First-principles data

clean GaSb(110), neutral Zn atom on Ga's site, 1.58 nm² cell | r²SCAN+rVV10 | average bond length between Zn in the outermost atomic layer and its host neighbors: 2.59 angstrom | mean Zn–host bond length with Zn one atomic layer below the topmost layer: 2.65 angstrom | mean Zn–host bond length with Zn two atomic layers below the topmost layer: 2.62 angstrom | d̄_Zn-host, fourth atomic layer: 2.61 angstrom | average Zn–host bond length for Zn in the sixth atomic layer: 2.60 angstrom